bare wurtzite ZnO(10-10), reaction ZnCl2* + NH3(g) → ZnCl2(NH3)* at a top Zn atom (originally bonded to 3 O), 1.34 nm² cell by ωB97M-V//r2SCAN+rVV10 (remark: not checked against measurements; a state may be metastable) → reaction energy for uptake of the ligand -1.10 eV
F-covered monoclinic ZrO2(-111), 18.0 F atoms/nm², reaction Zr(Me2amd)* + F* + H(Me2amd)(g) → Zr(Me2amd)2* + HF(g) (Me2amd = N,N'-dimethylacetamidinate) at a top Zr atom (originally bonded to already come out onto the surface, 6.4 Å from its site, and has 6 F), surface: rebuilt, cell area: 1.33 nm² by HSE06-D3(BJ)//r2SCAN+rVV10 (remark: not checked against measurements; includes a rearrangement of the surface; the surface has many rebuilt forms, and lower ones may exist; the surface is metastable, as it has a lower form) → reaction energy for uptake of the ligand -0.34 eV
clean (111) surface of Cu2O, reaction Cu* + HCOOH(g) → Cu(HCOO)* + H* (on O) at a top Cu atom (originally bonded to 1 O), surface unit cell of 1.24 nm² by r2SCAN+rVV10 (remark: not checked against measurements) → reaction energy for uptake of the ligand -1.58 eV
clean (100) surface of MgO, reaction Mg* + Hhfac(g) → Mg(hfac)* + H* (on O) at a top Mg atom (originally bonded to 5 O), surface unit cell of 1.41 nm² by HSE06-D3(BJ)//r2SCAN+rVV10 (remark: not checked against measurements) → reaction energy for uptake of the ligand -2.11 eV
clean rutile SnO2(110) surface, reaction Sn* + CH3COOH(g) → Sn(CH3COO)* + H* (on O) at a top Sn atom (originally bonded to 5 O), surface unit cell of 1.29 nm² by HSE06-D3(BJ)//r2SCAN+rVV10 (remark: not checked against measurements; sensitive to the slab's thickness) → reaction energy for uptake of the ligand -3.07 eV
β-phase ZrF4(100), reaction ZrI* + F* + SiI4(g) → ZrI2* + SiFI3(g) at a top Zr atom (originally bonded to 6 F), surface unit cell of 1.54 nm² by HSE06-D3(BJ)//r2SCAN+rVV10 (remark: not checked against measurements) → reaction energy for uptake of the ligand -0.13 eV
InF3(01-12), reaction In(acac)* + F* + Hacac(g) → In(acac)2* + HF(g) at a top In atom (originally bonded to 6 F), 1.17 nm² cell by HSE06-D3(BJ)//r2SCAN+rVV10 (remark: not checked against measurements; a state may be metastable; crowded by its periodic images) → reaction energy for uptake of the ligand 0.06 eV
β-ZrF4(100) with one added ZrF4 unit, reaction Zr* + F* + Ga(NMe2)3(g) → Zr(NMe2)* + GaF(NMe2)2(g) at the added Zr atom (originally bonded to 6 F), surface unit cell of 1.54 nm² by rev-vdW-DF2//r2SCAN+rVV10 (remark: not checked against measurements) → reaction energy for uptake of the ligand 0.04 eV